Simulation summary

CrTiC$_{2}$(11-20) in No. 166, t$_{film}$ = 5.9 Å | GGA-PBEsol (remark: doubtful) | mean distance to the nearest neighbour: 1.946 Å | distance between the film's outermost nuclei: 4.499 Å | shortest distance between two atoms: 1.859 Å
Ru$_{2}$NbTi(110) in No. 123, t$_{film}$ = 4.3 Å | GGA-PBEsol | mean distance to the nearest neighbour: 2.541 Å | distance between the film's outermost nuclei: 2.220 Å | shortest distance between two atoms: 2.531 Å
ordered Sn$_{0.5}$Ge$_{0.5}$S$_{0.5}$Se$_{1.5}$ in No. 8, 2D slab, number of layers: 1 | PBE+D3(BJ) | mean distance to the nearest neighbour: 2.544 Å | height between the outermost atoms: 3.118 Å | lattice constant a: 3.675 Å | lattice constant b: 6.362 Å
Y$_{2}$O$_{3}$(0001) in No. 167, t$_{film}$ = 5.1 Å | GGA-PBE | mean distance to the nearest neighbour: 2.107 Å | distance between the film's outermost nuclei: 3.737 Å | shortest distance between two atoms: 2.066 Å
ordered SnS$_{1.5}$Se$_{0.5}$ in No. 26, 2D slab, number of layers: 1 | PBE+D3(BJ) | mean distance to the nearest neighbour: 2.604 Å | height between the outermost atoms: 3.114 Å | lattice constant a: 3.700 Å | lattice constant b: 6.399 Å
Al$_{2}$CS(11-20) in No. 160, t$_{film}$ = 5.2 Å | GGA-PBEsol | mean distance to the nearest neighbour: 1.999 Å | distance between the film's outermost nuclei: 3.813 Å | shortest distance between two atoms: 1.854 Å
SiC in No. 187, 2D slab, 2-layer-thick film | r2SCAN+rVV10 | mean distance to the nearest neighbour: 1.777 Å | height between the outermost atoms: 3.471 Å | mean spacing of the layers: 3.462 Å
cubic BAs(110), t$_{film}$ = 6.8 Å | GGA-PBEsol | mean distance to the nearest neighbour: 2.023 Å | distance between the film's outermost nuclei: 5.421 Å | shortest distance between two atoms: 1.999 Å
fcc Pd(110), t$_{film}$ = 6.8 Å | GGA-PBEsol | mean distance to the nearest neighbour: 2.662 Å | distance between the film's outermost nuclei: 5.302 Å | shortest distance between two atoms: 2.651 Å
YTaC2 in R-3m, (11-20) surface, 8.1 Å film | DFT-LDA | mean distance to the nearest neighbour: 2.190 Å | distance between the film's outermost nuclei: 6.734 Å | shortest distance between two atoms: 2.043 Å
ordered PdGe$_{0.5}$Si$_{0.5}$(010) in No. 31, t$_{film}$ = 11.6 Å | GGA-PBE | mean distance to the nearest neighbour: 2.487 Å | distance between the film's outermost nuclei: 10.73 Å | shortest distance between two atoms: 2.411 Å
GeSiCSn(11-20) in No. 160, t$_{film}$ = 3.7 Å | GGA-PBEsol | mean distance to the nearest neighbour: 2.008 Å | distance between the film's outermost nuclei: 2.912 Å | shortest distance between two atoms: 1.793 Å
NiCoSi$_{4}$(100) in No. 12, t$_{film}$ = 6.2 Å | GGA-PBEsol | mean distance to the nearest neighbour: 2.270 Å | distance between the film's outermost nuclei: 4.414 Å | shortest distance between two atoms: 2.247 Å
Na2ClBr in R-3m, (11-20) surface, 10.4 Å film | GGA-PBE | mean distance to the nearest neighbour: 2.812 Å | distance between the film's outermost nuclei: 8.553 Å | shortest distance between two atoms: 2.750 Å
ordered Hg$_{0.8}$Zn$_{0.2}$Te(11-20) in No. 160, t$_{film}$ = 6.8 Å | r²SCAN | mean distance to the nearest neighbour: 2.740 Å | distance between the film's outermost nuclei: 5.073 Å | shortest distance between two atoms: 2.596 Å
NbTaTiC$_{3}$(11-20) in No. 156, t$_{film}$ = 9.3 Å | DFT-LDA | mean distance to the nearest neighbour: 2.112 Å | distance between the film's outermost nuclei: 7.779 Å | shortest distance between two atoms: 2.018 Å
CaSb$_{2}$, (010)-cut slab, approximately 9 Å thick, with Ba on the outermost Ca sites | GGA-PBE | mean distance to the nearest neighbour: 3.042 Å | height between the outermost atoms: 7.381 Å | distance from a replaced site to the nearest atom of the rest of the film: 3.456 Å
ZnLiPS$_{4}$(100) in No. 82, t$_{film}$ = 14.3 Å | GGA-PBEsol | mean distance to the nearest neighbour: 2.128 Å | distance between the film's outermost nuclei: 14.10 Å | shortest distance between two atoms: 1.972 Å
PtSnTe$_{4}$(100) in No. 12, t$_{film}$ = 21.9 Å | GGA-PBEsol | mean distance to the nearest neighbour: 2.752 Å | distance between the film's outermost nuclei: 19.60 Å | shortest distance between two atoms: 2.687 Å
PbFCl-type YOCl(100), t$_{film}$ = 3.9 Å | GGA-PBE | mean distance to the nearest neighbour: 2.404 Å | distance between the film's outermost nuclei: 2.913 Å | shortest distance between two atoms: 2.166 Å
rock-salt AgI(110), t$_{film}$ = 12.7 Å | GGA-PBEsol | mean distance to the nearest neighbour: 2.877 Å | distance between the film's outermost nuclei: 10.78 Å | shortest distance between two atoms: 2.815 Å
ordered LiCl$_{0.75}$Br$_{0.25}$(11-20) in No. 166, t$_{film}$ = 5.6 Å | GGA-PBE | mean distance to the nearest neighbour: 2.499 Å | distance between the film's outermost nuclei: 4.003 Å | shortest distance between two atoms: 2.419 Å
ordered BiSbS$_{1.5}$Te$_{1.5}$ in No. 8, 2D slab, number of layers: 1 | PBE+D3(BJ) | mean distance to the nearest neighbour: 2.796 Å | height between the outermost atoms: 7.396 Å | lattice constant a: 4.111 Å | lattice constant b: 7.122 Å
NaMnP in P4/nmm, (100) surface, 9.3 Å film | GGA-PBEsol | mean distance to the nearest neighbour: 2.469 Å | distance between the film's outermost nuclei: 7.811 Å | shortest distance between two atoms: 2.229 Å